{"compound": "Nb_Ti-doped cubic SrTiO3 (Pm-3m) at 3.7% Ti-site occupancy (6.2×10^20 cm^-3)", "system": "periodic array of neutral dopants, at the undoped r2SCAN lattice, no spin-orbit coupling", "method": "TASK on r2SCAN geometries", "remark": "not checked against measurements; forms that distort the whole host were lower", "Fermi level above the conduction band edge (undoped host with as many electrons in jellium) [eV]": 0.103}
{"compound": "H-doped In2O3 (Ia-3, 4.8×10²⁰ cm⁻³, 1.04% of O sites substituted)", "system": "periodic array of neutral dopants, at the undoped r2SCAN lattice, no spin-orbit coupling", "method": "TASK on r2SCAN geometries", "remark": "not checked against measurements", "Fermi level above the conduction band edge [eV]": 0.707}
{"compound": "heavily doped AlP (F-43m) with 1.56% substitution of Al by Sn ([Sn] = 3.8×10²⁰ cm⁻³)", "system": "periodic array of neutral dopants, at the undoped r2SCAN lattice, no spin-orbit coupling", "method": "HSE06 on r2SCAN geometries", "remark": "not checked against measurements", "Fermi level above the conduction band edge (undoped host with as many electrons in rigid bands) [eV]": 0.241, "density of states at the Fermi level (undoped host with as many electrons in rigid bands) [per eV per cm³]": 2.6e+21}
{"compound": "InGaZnO4 (R3m) with B on 11.1% of the Zn sites (1.4×10²¹ cm⁻³)", "system": "crystal with Ga and Zn in separate layers, periodic array of neutral dopants, at the undoped r2SCAN lattice, site symmetry m, no spin-orbit coupling", "method": "TASK on r2SCAN geometries", "remark": "not checked against measurements; another form is close in energy, and other methods may prefer it", "Fermi level above the conduction band edge (undoped host with as many electrons in jellium) [eV]": 1.262}
{"compound": "Ge-doped ZnO (P63mc, 2.08% of Zn sites substituted, 8.8×10²⁰ cm⁻³)", "system": "periodic array of neutral dopants, at the undoped r2SCAN lattice, site symmetry 3m, no spin-orbit coupling", "method": "LAK on r2SCAN geometries", "remark": "not checked against measurements", "Fermi level above the conduction band edge (undoped host with as many electrons in jellium) [eV]": 1.442}
{"compound": "rutile GeO2:H (P42/mnm) with H_O on 2.08% of O sites, 1.5×10²¹ cm⁻³", "system": "periodic array of neutral dopants, at the undoped r2SCAN lattice, no spin-orbit coupling", "method": "HSE06 on r2SCAN geometries", "remark": "not checked against measurements; the Fermi level is uncertain", "Fermi level above the conduction band edge [eV]": 0.898}
{"compound": "heavily doped CdTe (F-43m) with 3.12% substitution of Cd by Al ([Al] = 4.5×10²⁰ cm⁻³)", "system": "periodic array of neutral dopants, at the undoped r2SCAN+rVV10 lattice, no spin-orbit coupling", "method": "HSE06 on r2SCAN geometries", "remark": "not checked against measurements", "Fermi level above the conduction band edge (undoped host with as many electrons in rigid bands) [eV]": 1.035, "density of states at the Fermi level (undoped host with as many electrons in rigid bands) [per eV per cm³]": 1.6e+21}
{"compound": "Ga:CdS in the wurtzite (P6₃mc) structure at [Ga] = 2.8×10²⁰ cm⁻³, i.e. 1.39% of the Cd sites", "system": "periodic array of neutral dopants, at the undoped r2SCAN+rVV10 lattice, no spin-orbit coupling", "method": "LAK on r2SCAN geometries", "remark": "not checked against measurements", "Fermi level above the conduction band edge (undoped host with as many electrons in rigid bands) [eV]": 0.625, "density of states at the Fermi level (undoped host with as many electrons in rigid bands) [per eV per cm³]": 8.5e+20}
{"compound": "BP (F-43m) with 6.25% of the B atoms replaced by Ge (2.7×10²¹ cm⁻³)", "system": "periodic array of neutral dopants, at the undoped r2SCAN lattice, no spin-orbit coupling", "method": "LAK on r2SCAN geometries", "remark": "not checked against measurements", "Fermi level above the conduction band edge (undoped host with as many electrons in rigid bands) [eV]": 0.460, "density of states at the Fermi level (undoped host with as many electrons in rigid bands) [per eV per cm³]": 9.4e+21}
{"compound": "heavily doped CdTe (F-43m) with 3.12% substitution of Te by Br ([Br] = 4.5×10²⁰ cm⁻³)", "system": "periodic array of neutral dopants, at the undoped r2SCAN+rVV10 lattice, no spin-orbit coupling", "method": "r2SCAN", "remark": "not checked against measurements; the sampled k-points may miss some valleys", "Fermi level above the conduction band edge (undoped host with as many electrons in jellium) [eV]": 1.006}
{"compound": "AlP (F-43m) with 6.25% of the Al atoms replaced by Sn (1.5×10²¹ cm⁻³)", "system": "periodic array of neutral dopants, at the undoped r2SCAN lattice, no spin-orbit coupling", "method": "r2SCAN", "remark": "not checked against measurements", "Fermi level above the conduction band edge (undoped host with as many electrons in rigid bands) [eV]": 0.517, "density of states at the Fermi level (undoped host with as many electrons in rigid bands) [per eV per cm³]": 5.4e+21}
{"compound": "Zn2SnO4 (P4122) with Al on 12.5% of the Zn sites (3.1×10²¹ cm⁻³)", "system": "periodic array of neutral dopants, site beside 6 O, at the undoped r2SCAN lattice, no spin-orbit coupling", "method": "LAK on r2SCAN geometries", "remark": "not checked against measurements", "Fermi level above the conduction band edge [eV]": 1.840}
{"compound": "Zn2SnO4 (P4122) with H on 3.12% of the O sites (1.5×10²¹ cm⁻³)", "system": "periodic array of neutral dopants, site beside 3 Zn and 1 Sn, at the undoped r2SCAN lattice, site symmetry 1, no spin-orbit coupling", "method": "TASK on r2SCAN geometries", "remark": "not checked against measurements; the Fermi level is uncertain", "Fermi level above the conduction band edge [eV]": 0.979}
{"compound": "MgZnO2 (Pmc21) with 6.25% of the Zn sites occupied by Al (1.3×10²¹ cm⁻³)", "system": "ordered alloy, periodic array of neutral dopants, at the undoped r2SCAN lattice, no spin-orbit coupling", "method": "HSE06 on r2SCAN geometries", "remark": "not checked against measurements", "Fermi level above the conduction band edge (undoped host with as many electrons in jellium) [eV]": 1.144}
{"compound": "heavily doped AlAs (F-43m) with 1.56% substitution of As by Se ([Se] = 3.4×10²⁰ cm⁻³)", "system": "periodic array of neutral dopants, at the undoped r2SCAN lattice, no spin-orbit coupling", "method": "LAK on r2SCAN geometries", "remark": "not checked against measurements", "Fermi level above the conduction band edge (undoped host with as many electrons in jellium) [eV]": 0.198}
{"compound": "anatase-phase TiO2 (space group I41/amd) with 3.12% of the Ti atoms replaced by W (9.1×10²⁰ cm⁻³)", "system": "periodic array of neutral dopants, at the undoped r2SCAN lattice, no spin-orbit coupling", "method": "r2SCAN", "remark": "not checked against measurements; the Fermi level is uncertain", "Fermi level above the conduction band edge [eV]": 0.454}
{"compound": "ZnTe (F-43m) with Cl on 6.25% of the Te sites (1.1×10²¹ cm⁻³)", "system": "periodic array of neutral dopants, at the undoped r2SCAN+rVV10 lattice, no spin-orbit coupling", "method": "HSE06 on r2SCAN geometries", "remark": "not checked against measurements; the sampled k-points may miss some valleys", "Fermi level above the conduction band edge (undoped host with as many electrons in jellium) [eV]": 0.724}
{"compound": "InGaZnO4 in the R3m structure with 2.78% I occupancy of the O positions (dopant density 1.4×10²¹ cm⁻³)", "system": "crystal with Ga and Zn in separate layers, periodic array of neutral dopants, site beside 1 Ga and 3 Zn, at the undoped r2SCAN lattice, no spin-orbit coupling", "method": "TASK on r2SCAN geometries", "remark": "not checked against measurements", "Fermi level above the conduction band edge (undoped host with as many electrons in jellium) [eV]": 1.262}
{"compound": "cubic SrTiO3 (Pm-3m) doped with F on 2.08% of the O sites (1.0×10²¹ cm⁻³)", "system": "periodic array of neutral dopants, at the undoped r2SCAN lattice, no spin-orbit coupling", "method": "HSE06 on r2SCAN geometries", "remark": "not checked against measurements; forms that distort the whole host were lower", "Fermi level above the conduction band edge (undoped host with as many electrons in rigid bands) [eV]": 0.167, "density of states at the Fermi level (undoped host with as many electrons in rigid bands) [per eV per cm³]": 1.1e+22}
{"compound": "InAlP2:Si (P-4m2, 12.5% of Al sites, [Si] = 1.4×10²¹ cm⁻³)", "system": "ordered alloy, periodic array of neutral dopants, at the undoped r2SCAN lattice, no spin-orbit coupling", "method": "LAK on r2SCAN geometries", "remark": "not checked against measurements", "Fermi level above the conduction band edge (undoped host with as many electrons in rigid bands) [eV]": 0.358, "density of states at the Fermi level (undoped host with as many electrons in rigid bands) [per eV per cm³]": 7.4e+21}
{"compound": "Sn-doped α-Ga2O3 (R-3c) with 6.25% of the Ga sites substituted (2.6×10²¹ cm⁻³)", "system": "periodic array of neutral dopants, at the undoped r2SCAN lattice, no spin-orbit coupling", "method": "LAK on r2SCAN geometries", "remark": "not checked against measurements", "Fermi level above the conduction band edge (undoped host with as many electrons in jellium) [eV]": 1.792}
{"compound": "cubic SrTiO3 (Pm-3m) doped with F on 4.17% of the O sites (2.1×10²¹ cm⁻³)", "system": "periodic array of neutral dopants, at the undoped r2SCAN lattice, no spin-orbit coupling", "method": "HSE06 on r2SCAN geometries", "remark": "not checked against measurements; forms that distort the whole host were lower", "Fermi level above the conduction band edge (undoped host with as many electrons in jellium) [eV]": 0.262}
{"compound": "heavily doped AlP (F-43m) with 1.56% substitution of P by Te ([Te] = 3.8×10²⁰ cm⁻³)", "system": "periodic array of neutral dopants, at the undoped r2SCAN lattice, no spin-orbit coupling", "method": "r2SCAN", "remark": "not checked against measurements", "Fermi level above the conduction band edge (undoped host with as many electrons in jellium) [eV]": 0.234}
{"compound": "heavily doped GaP (F-43m) with 3.12% substitution of P by S ([S] = 7.7×10²⁰ cm⁻³)", "system": "periodic array of neutral dopants, at the undoped r2SCAN lattice, no spin-orbit coupling", "method": "TASK on r2SCAN geometries", "remark": "not checked against measurements; the sampled k-points may miss some valleys", "Fermi level above the conduction band edge [eV]": 0.230}
{"compound": "heavily doped BAs (F-43m) with 1.56% substitution of B by Ge ([Ge] = 5.7×10²⁰ cm⁻³)", "system": "periodic array of neutral dopants, at the undoped r2SCAN lattice, no spin-orbit coupling", "method": "HSE06 on r2SCAN geometries", "remark": "not checked against measurements", "Fermi level above the conduction band edge (undoped host with as many electrons in rigid bands) [eV]": 0.205, "density of states at the Fermi level (undoped host with as many electrons in rigid bands) [per eV per cm³]": 4.5e+21}
{"compound": "cubic SrTiO3 (Pm-3m) doped with W on 12.5% of the Ti sites (2.1×10²¹ cm⁻³)", "system": "periodic array of neutral dopants, at the undoped r2SCAN lattice, no spin-orbit coupling", "method": "r2SCAN", "remark": "not checked against measurements", "Fermi level above the conduction band edge (undoped host with as many electrons in jellium) [eV]": 0.346}
{"compound": "MgZnO2 (Pmc21) with In on 6.25% of the Mg sites (1.3×10²¹ cm⁻³)", "system": "ordered alloy, periodic array of neutral dopants, at the undoped r2SCAN lattice, no spin-orbit coupling", "method": "r2SCAN", "remark": "not checked against measurements", "Fermi level above the conduction band edge (undoped host with as many electrons in jellium) [eV]": 1.101}
{"compound": "Zn2SnO4 (P4122) with W on 12.5% of the Zn sites (3.1×10²¹ cm⁻³)", "system": "periodic array of neutral dopants, site beside 6 O, at the undoped r2SCAN lattice, site symmetry 2, no spin-orbit coupling", "method": "TASK on r2SCAN geometries", "remark": "not checked against measurements", "Fermi level above the conduction band edge (undoped host with as many electrons in jellium) [eV]": 1.843}
{"compound": "Ce-doped MgZnO2 (Pmc2₁) with 3.12% of the Mg sites replaced by Ce (6.6×10²⁰ cm⁻³)", "system": "ordered alloy, periodic array of neutral dopants, at the undoped r2SCAN lattice, no spin-orbit coupling", "method": "r2SCAN", "remark": "not checked against measurements", "Fermi level above the conduction band edge [eV]": 0.735}
{"compound": "Br:CdS in the wurtzite (P6₃mc) structure at [Br] = 5.5×10²⁰ cm⁻³, i.e. 2.78% of the S sites", "system": "periodic array of neutral dopants, at the undoped r2SCAN+rVV10 lattice, no spin-orbit coupling", "method": "r2SCAN", "remark": "not checked against measurements", "Fermi level above the conduction band edge (undoped host with as many electrons in rigid bands) [eV]": 0.946, "density of states at the Fermi level (undoped host with as many electrons in rigid bands) [per eV per cm³]": 1.3e+21}
{"compound": "ZnSe (F-43m) with I on 6.25% of the Se sites (1.4×10²¹ cm⁻³)", "system": "periodic array of neutral dopants, at the undoped r2SCAN lattice, no spin-orbit coupling", "method": "HSE06 on r2SCAN geometries", "remark": "not checked against measurements; the sampled k-points may miss some valleys", "Fermi level above the conduction band edge [eV]": 1.438}
{"compound": "Cl-substituted 2H-WSe2 (P63/mmc, 1% of Se replaced, N_Cl = 3.2×10²⁰ cm⁻³)", "system": "bulk layered crystal, periodic array of neutral dopants, at the undoped r2SCAN+rVV10 lattice, no spin-orbit coupling", "method": "LAK on r2SCAN+rVV10 geometries", "remark": "not checked against measurements", "Fermi level above the conduction band edge (undoped host with as many electrons in rigid bands) [eV]": 0.101, "density of states at the Fermi level (undoped host with as many electrons in rigid bands) [per eV per cm³]": 5e+21}